Computed values

LAK with a full core hole on r²SCAN geometries predicts that an O atom (neighbours Ga at 1.82 Å (which has 4 O), In at 2.13 Å (5 O), Zn at 2.21 Å (5 O), In at 2.45 Å (6 O)) in non-crystalline In–Ga–Zn oxide with [In]:[Ga]:[Zn] = 2:1:1 (defect-free, quenched sample 5, 1 eV broadening, energy scale calibrated to ZnO's measured peak) (remark: not checked against measurements; a learned potential made the glass) has an O K-edge absorption cross section at the 1st of 5 peaks of 0.87 Mb, an O K-edge absorption cross section at the 2nd of 5 peaks of 0.84 Mb, an absolute height of the 3rd of 5 oxygen K-edge absorption peaks of 0.78 Mb, a peak absorption cross section σ_peak at the oxygen K edge (4th peak out of 5) of 0.77 Mb and a peak absorption cross section σ_peak at the oxygen K edge (5th peak out of 5) of 0.34 Mb. harmonic transition-state theory on optB88-vdW//rev-vdW-DF2 gives Pt(CH3)2(CO)2(ads) → Pt(CH2)(CH3)(CO)2(ads) + H(ads) on Si-terminated PtSi(011), axes b < a < c, at an Pt precoverage of 17.7 nm⁻² (1.58 nm² cell) (remark: the same calculation in rev-vdW-DF2 missed its lab check on clean surfaces' barriers; the surface itself rearranges; only an estimate, as no saddle converged; may be too fast, as any rise to the separated fragments isn't counted) a log10 of the fraction of gas-phase collisions with the surface that lead to reaction at 300 °C of 0.0. LDA predicts that a perovskite cell of 8 SrTiO3 units with co-substitution of 4 Sr by Ba and 4 Ti by Hf (one quasi-random cell, stress-free, space group Cc, pseudocubic axes a ≤ b ≤ c) (remark: not checked against measurements) has a unit-cell dimension a of 3.986 Å, a unit-cell edge length b of 4.007 Å, a lattice parameter c of 4.007 Å, a formula unit volume Vfu of 64.01 Å3, a mean octahedron–anion–octahedron bond angle of 168.1 degrees and a largest deviation of α, β or γ from 90° of 0.2 degrees. rev-vdW-DF2 predicts that the reaction CH3OH* → CH3* + OH* on Rh(211) precovered with 5.6 Cl per nm² (1.07 nm² cell) has a C-O bond length in the transition state (breaking bond) of 1.95 Å, an imaginary frequency of the transition state (magnitude, rigid slab) of 508 cm^-1, a transition-state net Bader charge of the adsorbate of -0.08 e and a ZPE correction to Ea,fwd of -0.11 eV.